Task: estimate the vdW-DF-cx result for the (0001) surface of PtTe₂ [P-3m1].
Answer: surface energy σ 0.34 J/m2

Task: estimate the r2SCAN meta-GGA result for the (001) surface of Mg₂Si₅N₈ [Cc] (remark: may be polar).
Answer: surface energy σ 2.51 J/m2

Task: estimate the r2SCAN meta-GGA result for the (001) surface of CaLa₂S₂F₄ [I4/mmm].
Answer: surface energy σ 0.53 J/m2

Task: estimate the r2SCAN meta-GGA result for the (010) surface of Pb5Zr2Ti3O15 [Pmm2].
Answer: surface energy σ 0.74 J/m2